Simulation summary

formula & space group & case & theory & remark & result \\
\hline
Si dangling bond (backed by two N and one O) near the interface of SiO2 on Si3N4 & - & 0.7 Å into the amorphous Si3N4 from interface 2, total charge +1, reaction: Si-H → bare Si + H on a nearby anion & HISS & one path at one site in one model; not checked against measurements & energy of the transition state relative to the final state 2.58 eV \\
diamond (C) & - & Sc at a substitutional site (Sc_{C}), charge 0, spin 1/2, about Cs symmetry, nucleus: C with 4 C at 1.52 to 1.55 Å, 2.25 Å from the atom with the most spin, mean of 2 alike & r2SCAN on HSE06 geometries & in a test radical the isotropic part was over 25% off the all-electron value & carbon-13 contact hyperfine coupling 22.6 MHz; axial component b of the carbon-13 hyperfine tensor (A∥ = a + 2b) 2.89 MHz \\
reaction Co(tmeda)Cl2* → CoCl2* + tmeda* on Si-terminated CoSi2(111) precovered with 8.1 Cl per nm² & - & 1.49 nm² cell, tmeda: tetramethylethylenediamine & optB88-vdW//rev-vdW-DF2 & the same calculation in rev-vdW-DF2 missed its lab check on clean surfaces' barriers; the surface itself rearranges; the clean surface was searched harder than the layer; only an estimate, as no saddle converged; it binds differently on the clean surface & transition-state destabilisation relative to the clean surface, both energies referenced to the gas (positive = less stable) 2.87 eV \\
InGaZnO₄ (amorphous, low density, 5.24 g/cm³) & - & O atom (bonded to 2 Ga and 1 Zn; 2.77 Å from the defect) at an O vacancy (charge +2; the missing O was bonded to 1 In, 1 Ga and 1 Zn; nearest metals Zn at 1.8 Å, In at 2.3 Å, Ga at 2.5 Å, Ga at 3.5 Å and In at 4.0 Å) & HSE06 on r2SCAN geometries & such values missed their lab check; a learned potential made the glass; includes a lasting rearrangement of the glass & electric quadrupole coupling constant C_Q of the O-17 nucleus 5.04 MHz \\
hexagonal La₂O₃ & P3̄m1 & F–Ge defect pair (F_{O}–Ge_{La}), charge 0, on the O site with 4 La at 2.37 to 2.45 Å, atom: O with 1 Ge at 2.06 Å and 5 La at 2.63 to 2.90 Å, 2.1 Å from the defect & r2SCAN ΔSCF & such values missed their lab check & O 1s core-level shift relative to the same site in the perfect crystal 0.62 eV; O 1s binding energy minus its site-averaged value in the defect-free lattice 0.36 eV; initial-state contribution to the O 1s core-level shift relative to the same site in the perfect crystal 0.58 eV; core-hole screening component of the oxygen 1s XPS chemical shift vs. the same crystallographic site in the defect-free crystal 0.04 eV \\
Ga₂O₃ in the amorphous state & - & O atom (bonded to 3 Ga; 2.72 Å from the defect) at an O vacancy holding one H (charge +1; as H on metal; the missing O was bonded to 3 Ga; nearest metals Ga at 1.7 Å, Ga at 1.9 Å, Ga at 2.3 Å, Ga at 3.0 Å and Ga at 3.7 Å) & HSE06 on r2SCAN geometries & such values missed their lab check; a learned potential made the glass & electric quadrupole coupling constant C_Q of the O-17 nucleus 4.87 MHz \\
bare Au(111) & - & ordered monolayer of the carboxylic acid C3H6O2 (R-COOH → RCOO* + ½ H2, R = ethyl), 4.58 molecules per nm², 1 per cell & BEEF-vdW on rev-vdW-DF2 geometries & not checked against measurements; without the herringbone reconstruction & per-molecule reaction energy ΔEr (from the uncoated surface and gaseous reactant, ΔEr < 0 favorable) 0.36 eV; surface work function prior to functionalisation 5.34 eV \\
clean Al(111) & - & ordered monolayer of the phosphonic acid C4H11O3P (R-PO(OH)2 → RPO3H* + ½ H2, R = butyl), 4.84 molecules per nm², 1 per cell & rev-vdW-DF2 & not checked against measurements & surface work function prior to functionalisation 4.30 eV \\